First-principles data

Q: What does GGA-PBEsol give for Cu2CdGeSSe3 in Cm?
A: The lowest Γ-point phonon frequency excluding acoustic modes (imaginary reported as negative) is 47.41 1/cm.

Task: estimate the r²SCAN result for Mg4Zn2S4TeSe in Cm (+4.5% shear strain between [001] and [010]) (remark: without LO-TO splitting).
Answer: ω<sub>max</sub>(Γ) 352 1/cm